RPBE gives Cu15Sb4BTe20 [I-4] (slab: large) (remark: +0.74 eV on another face) a DFT-RPBE adsorption energy of H2O relative to that of NH3 of 0.30 eV.